DFT results

compound & space group & case & functional & remark & ΔH$_{f}$ [eV per atom] & observed \\
\hline
Cs2Rb4Au6SbAs3 & Pm & - & N12 & - & -0.40 & - \\
Co$_{3}$NiSi$_{4}$Ti$_{4}$ & Pm, No. 6 & - & OFR2 & doubtful: it includes the strain energy of another functional's geometry & -0.81 & - \\
AlGa$_{2}$RuSc$_{3}$Zn$_{2}$ & Amm2, No. 38 & - & r2SCAN meta-GGA & - & -0.56 & - \\
MoSc$_{2}$Si$_{2}$ & P4/mbm, No. 127 & - & HSE06 hybrid DFT & doubtful: it includes the strain energy of another functional's geometry & -0.72 & - \\
Sn6SiGe7 & R3m & - & SevenNet-l3i5+D3(BJ) (machine-learned potential) & - & 0.05 & - \\
Mn2Ga2Si & P-3m1 & - & HSE06 hybrid DFT & doubtful: it includes the strain energy of another functional's geometry & 0.13 & - \\
AgCuScY & F-43m, No. 216 & - & HSE06 hybrid DFT & doubtful: it includes the strain energy of another functional's geometry & -0.25 & - \\
CuNi$_{2}$Ru & P4/mmm, No. 123 & - & DFT (PBEsol) & - & 0.08 & - \\
Cd$_{3}$Te$_{4}$Zn & I-42m, No. 121 & - & DFT (PBEsol) & - & -0.38 & - \\
In$_{5}$Sb$_{3}$SnTe & P1, No. 1 & - & r2SCAN meta-GGA & - & -0.24 & - \\
Pt$_{8}$V & I4/mmm, No. 139 & - & HSE06 hybrid DFT & doubtful: it includes the strain energy of another functional's geometry & -0.32 & - \\
Se$_{10}$Sn$_{4}$Ti & P-3m1, No. 164 & - & r2SCAN+D3(BJ) & - & -0.60 & - \\
Ba5Mg & C2/m & - & HSE06 hybrid DFT & doubtful: it includes the strain energy of another functional's geometry & 0.01 & - \\
Al$_{2}$BaSn$_{2}$ & P4/nmm, No. 129 & - & PET-OMAD-S (machine-learned potential) & - & -0.34 & - \\
Hf2PbC & P63/mmc & - & HSE06 hybrid DFT & doubtful: it includes the strain energy of another functional's geometry & -0.74 & - \\
Ca$_{2}$GdLi$_{4}$Pb$_{4}$Y & C2/m, No. 12 & - & DFT (PBEsol) & - & -0.54 & - \\
YSbS3 & P21/m & - & BLYP & doubtful: it includes the strain energy of another functional's geometry & -1.14 & - \\
C$_{4}$Fe$_{4}$LuSc & F222, No. 22 & - & SOGGA11 & - & -0.48 & - \\
AsCu$_{2}$LaP & Cmcm, No. 63 & - & r2SCAN meta-GGA & - & -0.80 & - \\
GeLa$_{5}$Sn$_{2}$ & Pbam, No. 55 & - & DFT (PBEsol) & - & -0.71 & - \\
Bi$_{2}$HgSn$_{2}$ & P-1, No. 2 & - & HSE06 hybrid DFT & doubtful: it includes the strain energy of another functional's geometry & 0.11 & - \\
Al$_{6}$CoGa$_{2}$ & P-62m, No. 189 & - & r2SCAN+rVV10 & - & -0.12 & - \\
IrNiSe$_{4}$ & C2/m, No. 12 & two-dimensional crystal, number of layers: 1 & r2SCAN-L & doubtful: it includes the strain energy of another functional's geometry & -0.25 & - \\
NiAu4Cu5 & P4/mmm & - & BEEF-vdW & doubtful: it includes the strain energy of another functional's geometry & 0.01 & - \\
HfOSc$_{3}$ & Cm, No. 8 & - & DFT (PBEsol) & - & -1.21 & - \\
AsLiSr & Pnma, No. 62 & - & DFT (PBEsol) & - & -1.04 & - \\
Ag3AuAl4S2Te6 & P1 & - & PET-OMAD-S+D3(BJ) (machine-learned potential) & - & -0.30 & - \\
calcium nitride (Ca$_{3}$N$_{2}$) & P-3m1, No. 164 & - & DFT (PBEsol) & - & -0.80 & Ca3N2 (Ia-3): formation enthalpy -431 kJ/mol (single crystal, 298 K) \\
In2Ga2PSb3 & Amm2 & - & r2SCAN meta-GGA & - & -0.22 & - \\
AlLaZn & C2/m, No. 12 & - & BLYP & doubtful: it includes the strain energy of another functional's geometry & -0.47 & - \\
Li4Si2TeSe4S & Cm & - & HSE06 hybrid DFT & - & -0.95 & - \\
stishovite (SiO2) & P42/mnm & - & DFT-LDA & doubtful: it includes the strain energy of another functional's geometry & -3.16 & formation enthalpy -874.4 kJ/mol (stishovite, 298 K) \\